DFT results

At the r2SCAN molecular dynamics level, the recoil ejection of AlO from the surface of pristine Al(111) after an uptake of 3.6 O atoms nm⁻² (kick along the outward normal to the group AlO as a whole with ligands that it shared with its neighbours, which has 6 Al-Al, 1 Al-O and 2 O-Al bonds to the surface and whose Al lies 0.61 Å below the highest atom, 0.83 nm² cell at 0 K, one trajectory after a recoil of 12.33 eV) shows a surface-normal KE of AlO at 63.91 fs of 3.25 eV, a surface-normal KE of AlO at 77.68 fs of 2.45 eV, a surface-normal KE of AlO at 93.59 fs of 1.84 eV, a surface-normal KE of AlO at 112.84 fs of 1.47 eV, a surface-normal KE of AlO at 133.06 fs of 1.31 eV and a surface-normal KE of AlO at 152.97 fs of 1.19 eV.